| Crystal | System | Method | Remark | Energy of segregation from the same kind of site in bulk CoSi2 to the most stable site (negative if bound) [eV] |
|---|---|---|---|---|
| Mn substituted on the Si site at the CoSi2 (fluorite) Σ3 (112)[1-10] symmetric tilt boundary | solute coverage of 0.96 nm⁻² | RPBE | not checked against measurements | -0.72 |